Calculated properties

According to r2SCAN+rVV10, a surface Si atom (bonded to 4 Ni and Si, and to Ru of the adsorbate; 0.1 Å above the adsorbate-free surface's top heavy atom) beside reacted RuCp2 (rearranged) on pristine NiSi(010) in the Pnma setting with b as the smallest lattice parameter (coverage 0.89 per nm²) (remark: the thin slab distorts; the surface is metastable, as it has a lower form; other products may be lower) has a shortest Si–Ni bond of 2.28 Å, a maximum Si–Ni bond length of 2.43 Å, a bond length d(Si-Si) of 2.54 Å and a r(Si_surf–Ru_ads) of 2.79 Å.